{"formula": "ordered Nb0.5Ta0.5Al3", "sg": "#12", "case": "+1% (001) biaxial strain", "xc": "DFT (PBE)", "density of electronic states g(E) within roughly 0.2 eV on either side of the Fermi level [states/eV per atom]": 0.145, "energy difference ΔE with respect to the unstrained lattice [meV per atom]": 2.623, "direction-averaged in-plane stress σ_ip (positive for tension) [GPa]": 2.671}
{"formula": "CuPt-ordered GaAs0.5Sb0.5", "xc": "PBE+D3(BJ)", "remark": "doubtful", "density of electronic states g(E) within roughly 0.2 eV on either side of the Fermi level [states/eV per atom]": 0.025}
{"formula": "Ag2InGe", "sg": "#225", "xc": "DFT (PBEsol)", "density of electronic states g(E) within roughly 0.2 eV on either side of the Fermi level [states/eV per atom]": 0.479, "mean carrier speed at the Fermi energy [10⁵ m/s]": 9.388, "elastic stiffness coefficient c11 [GPa]": 75.37, "elastic stiffness coefficient c12 [GPa]": 89.83, "elastic stiffness coefficient c44 [GPa]": 8.46}
{"formula": "HfWCSi", "sg": "#160", "xc": "DFT-LDA", "density of electronic states g(E) within roughly 0.2 eV on either side of the Fermi level [states/eV per atom]": 0.416, "mean carrier speed at the Fermi energy [10⁵ m/s]": 3.854}
{"formula": "ReTaAs3", "sg": "#8", "case": "+2% (100) biaxial strain", "xc": "DFT (PBEsol)", "density of electronic states g(E) within roughly 0.2 eV on either side of the Fermi level [states/eV per atom]": 0.380, "energy difference ΔE with respect to the unstrained lattice [meV per atom]": 11.94, "direction-averaged in-plane stress σ_ip (positive for tension) [GPa]": 5.381}
{"formula": "HfCoGa5", "sg": "#123", "xc": "PW91", "density of electronic states g(E) within roughly 0.2 eV on either side of the Fermi level [states/eV per atom]": 0.383}
{"formula": "Mo2Co", "sg": "#225", "case": "under 5 GPa", "xc": "DFT (PBEsol)", "density of electronic states g(E) within roughly 0.2 eV on either side of the Fermi level [states/eV per atom]": 1.320, "mean carrier speed at the Fermi energy [10⁵ m/s]": 3.309}
{"formula": "CoRh", "sg": "#187", "xc": "LAK", "density of electronic states g(E) within roughly 0.2 eV on either side of the Fermi level [states/eV per atom]": 0.717, "mean carrier speed at the Fermi energy [10⁵ m/s]": 4.725, "near-E_F spin polarization [%]": -50.27, "largest local magnetic moment (spin contribution) [μ_B]": 2.171}